Calculated properties

crystal  symmetry  system  method  remark  result
HgZn2Al3  P63/mmc  -  r²SCAN  -  V/N 16.8 Å3/atom
orthorhombic Pt31GeS32  Imm2, orthorhombic  -  r2SCANh  -  computed band-gap energy 0.89 eV
tetragonal SiAs2Te4  P42/m, tetragonal  (1 1 0)-oriented surface  r2SCAN+rVV10  -  surface energy 0.15 J/m²
Fe3Se7  C2/c  -  r2SCAN+rVV10  -  formation energy -0.27 eV per atom
cubic TaGe  P213, cubic  (1 0 0)-oriented surface  r²SCAN  -  vacuum work function 4.22 eV
La2RuSn  Pnma  -  r²SCAN  -  ρ 7.16 g/cm³; E_coh 4.93 eV per atom
tetragonal AlIn2RbCs2Se6  I4/mcm, tetragonal  -  r2SCAN+rVV10  -  bulk modulus B 26 GPa
cubic Ta2SnF12  P213, cubic  -  r²SCAN  -  formation energy -3.28 eV per atom
double perovskite TaGaCa2O6  -  -  HSE06  -  computed smallest direct gap 6.21 eV; ρ 6.18 g/cm³; decomposition energy (negative if stable) 0 meV atom⁻¹
hexagonal Ti5Si3O  P63/mcm, hexagonal  (11-22)-oriented surface  r²SCAN  -  surface energy 2.02 J/m²
trigonal AlYAs2  P3m1, trigonal  -  r²SCAN  -  V/N 24.5 Å3/atom
monoclinic Sc6AsS3  P21/m, monoclinic  -  r²SCAN  -  V/N 19.7 Å3/atom
InAlO3  C2/m  interstitial H  a hydrogen-like model (on r2SCAN's band mass)  a hydrogen-like estimate  donor energy level below the bottom of the conduction band 0.06 eV; energy separation between the deepest defect level and the nearest band edge 0.06 eV
tetragonal TaGaO4  I41md, tetragonal  -  HSE06  -  V/N 10.8 Å3/atom
orthorhombic AlCu3Ho3Si2  Pnma, orthorhombic  (1 1 1)-oriented surface  r²SCAN  -  surface energy 1.46 J/m²
YScO3  P63cm  -  r²SCAN  -  formation energy -3.84 eV per atom